DFT results

* Si(100) 2×1 with both atoms of every dimer bearing one I, etch step (*Si)2(*SiI)SiI + I(g) → Si-I-Si, with the radical bridging the two atoms whose bond has parted (I• breaking the Si-Si back bond), 1.18 nm² cell: r²SCAN+rVV10 (remark: not checked against measurements; includes the strain of a crowded layer; without the halogen atom's spin-orbit coupling) initial-state adsorption energy E$_{ads}$ (negative values indicate binding) -0.55 eV
* α-cristobalite SiO2(101) with 4.9 single silanols per nm², reaction O-Al(OH)(OiPr)* + H2O → O-Al(OH)2* + iPrOH (co-reactant's ligand exchange; following O-H* + AlMe2(OiPr) → O-AlMe(OiPr)* + CH4 and then O-AlMe(OiPr)* + H2O → O-Al(OH)(OiPr)* + CH4; the grafted Al is bonded to one O and one OH of the surface), 1.63 nm² cell: HSE06-D3(BJ)//r²SCAN+rVV10 (remark: not checked against measurements) initial-state adsorption energy ΔE$_{ads}$ (negative if energetically favourable) -0.97 eV, E(separated products) − E(separated reactants) 0.18 eV, energy change on going from infinitely separated reactants to surface-bound products, before any desorb -0.76 eV, energy of desorption of the volatile reaction product 0.95 eV